DFT results

* Fe2PdCl6 (space group C2/c): r2SCAN+U+rVV10 volume 24 Å³ per atom
* TiNi4Pt7 (space group P-1): r2SCAN mean Bader basin volume (Ti) 8.6 Å³, mean Bader basin volume (Ni) 10.5 Å³, mean Bader basin volume (Pt) 16.6 Å³
* LaCe2Pd4Ge2Si2 (space group Immm): r2SCAN electrons per atom (filled shells, La 5d) 2.0, band centre from the Fermi level (filled shells, La 5d) -2.35 eV, electrons per atom (filled shells, La 4f) 0.2, band centre from the Fermi level (filled shells, La 4f) -1.58 eV, electrons per atom (filled shells, Ce 5d) 2.1, band centre from the Fermi level (filled shells, Ce 5d) -2.48 eV
* Pb2Bi2Se5 (space group P-3m1): r2SCAN+rVV10 shear modulus 23.3 GPa, Young's modulus 58.4 GPa, Poisson ratio 0.25, density 7.82 g/cm³, hydrostatic bulk modulus 37.9 GPa, universal anisotropy index 1.5
* Li4Fe3Nb2V3O16 (space group P1): r2SCAN+U electrons per atom (filled shells, O 2p) 5.1, band centre from the valence band top (filled shells, O 2p) -4.29 eV
* Ta2NiRh5 (space group Pbam): r2SCAN states at the Fermi level per eV per atom of its element (Ta 5d) 0.16, states at the Fermi level per eV per atom of its element (Ni 3d) 0.95, states at the Fermi level per eV per atom of its element (Rh 4d) 0.70
* weberite-type Gd3NbO7 (space group Cmcm): r2SCAN shifted to the HSE06 gap refractive index at 589 nm (along a) 2.18, refractive index at 589 nm (along b) 2.16, refractive index at 589 nm (along c) 2.10
* NiSbO(PO4)2 (space group Pnma): r2SCAN+U electron mass (along b) 3.7 m_e, electron mass (along a) 5.2 m_e, electron mass (along c) 5.6 m_e
* Ca2Ni3RhP4 (space group P-4m2): r2SCAN log moment slope with log volume 4.62, hydrostatic bulk modulus 129 GPa
* Y2Sn3 (space group P4/m): r2SCAN unscreened plasma energy of free electrons 3.26 eV, least unscreened plasma energy over polarisations 2.63 eV, lowest plasmon 13.97 eV, plasmonic quality −ε1/ε2 at 633 nm 0.17, sunlight absorbed by an opaque piece 39 %, daylight through a 10 nm film 20 %
* Zr10MnSb5 (space group I422): r2SCAN formation energy -0.7 eV per atom
* VSiAs (space group P4/nmm): r2SCAN elastic constant (C11) 320 GPa, elastic constant (C12) 91.5 GPa, elastic constant (C13) 65.2 GPa, elastic constant (C33) 339 GPa, elastic constant (C44) 107 GPa, elastic constant (C66) 156 GPa
* ScZnGa (space group P-6m2): r2SCAN electrons per atom (filled shells, Sc 3d) 2.0, band centre from the Fermi level (filled shells, Sc 3d) -1.76 eV, electrons per atom (filled shells, Zn 3d) 9.9, band centre from the Fermi level (filled shells, Zn 3d) -7.60 eV, electrons per atom (filled shells, Ga 4s) 1.3, band centre from the Fermi level (filled shells, Ga 4s) -6.91 eV
* Co2Pt2GeSi (space group P4mm): r2SCAN magnetic moment 0.3 μB per atom
* C15H13NiS4 (space group P-1): r2SCAN+rVV10 energy above hull 204 meV/atom, cohesive energy 4.91 eV/atom, density 1.78 g/cm³
* K2MgSiTe4 (space group I-42m): r2SCAN+rVV10 shifted to the HSE06 gap refractive index at long wavelengths 2.44, electronic permittivity 5.94, refractive index at 589 nm 2.64, birefringence at long wavelengths 0.173, birefringence at 589 nm 0.225, onset of direct absorption at 1 per μm 2.77 eV
* C12H10I3N2Sb (space group P-1): r2SCAN+rVV10 elastic constant (C24) 1.8 GPa, elastic constant (C25) -0.1 GPa, elastic constant (C26) 23.1 GPa, elastic constant (C34) 0.0 GPa, elastic constant (C35) 0.5 GPa, elastic constant (C36) -0.4 GPa
* Sr5P3F (space group P63/mcm): r2SCAN+rVV10 mean Bader basin volume (Sr) 19.4 Å³, mean Bader basin volume (P) 38.2 Å³, mean Bader basin volume (F) 15.8 Å³
* TiTa2VC4 (space group P2/m): r2SCAN calculated band gap 0.0 eV
* Pt5InP (space group P4/mmm): r2SCAN interband ε2 (3 eV) 15, interband ε2 (5 eV) 7.3
* Ca6Ag5Sb (space group Immm): r2SCAN elastic constant (C44) 21.2 GPa, elastic constant (C55) 19.4 GPa, elastic constant (C66) 25.4 GPa
* SrMgCuSi2 (space group I-4m2): r2SCAN (remark: metallic, and in good metals electrons carry most of the heat) electronic thermal conductivity by Wiedemann Franz at 300 K 59 W/(m K), bulk over shear modulus 1.35, longitudinal sound speed 5.93 km/s, transverse sound speed 3.62 km/s, mean sound speed 3.99 km/s, Debye temperature 440 K, minimum lattice thermal conductivity 1.0 W/(m K)
* Y3Rh4Sn (space group R-3m): r2SCAN mean Bader basin volume (Y) 14.0 Å³, mean Bader basin volume (Rh) 22.7 Å³, mean Bader basin volume (Sn) 19.5 Å³
* Ca2Pd4GaAs3 (space group P-4m2): r2SCAN interband ε2 (0.5 eV) 82, interband ε2 (0.75 eV) 39, interband ε2 (1 eV) 27, interband ε2 (1.25 eV) 21, interband ε2 (1.5 eV) 17, interband ε2 (2 eV) 9.1